Simulation summary

| Compound | Symmetry | System | Theory | Remark | Result |
|---|---|---|---|---|---|
| tetragonal BaTiO3 | P4mm | vanadium (V, which isn't a vacancy) on Ti's site | DFT (r2SCAN) | the perfect host is probably unstable at 0 K | nearest-neighbour distance dNN of V (neighbour: O), charge -2 2.05 Å; Δr(V) from the lattice site, q = -2 0.12 Å |
| ferroelectric LiNbO3 | R3c | vanadium (V, which isn't a vacancy) on Li's site | DD-RSH-CAM | - | nearest-neighbour distance dNN of V (neighbour: O), charge +1 2.11 Å; Δr(V) from the lattice site, q = +1 0.16 Å; nearest-neighbour distance dNN of V (neighbour: O), charge 0 2.10 Å; Δr(V) from the lattice site, q = 0 0.15 Å; nearest-neighbour distance dNN of V (neighbour: O), charge -2 2.10 Å; Δr(V) from the lattice site, q = -2 0.27 Å |